- BaNiO3-type BaTiS3, electron carriers: HSE06+SOC maximum power factor divided by relaxation time at 300 K 5.6 ×10¹⁰ W/(m K² s), maximum power factor divided by relaxation time at 600 K 15 ×10¹⁰ W/(m K² s), maximum power factor divided by relaxation time at 900 K 25 ×10¹⁰ W/(m K² s)
- Gd2HfO5 in C2/c: DFT-r2SCAN F_vib(50 K) 56 meV atom⁻¹, F_vib(100 K) 54 meV atom⁻¹, F_vib(200 K) 41 meV atom⁻¹, F_vib(298 K) 21 meV atom⁻¹, F_vib(600 K) -80 meV atom⁻¹, F_vib(1000 K) -270 meV atom⁻¹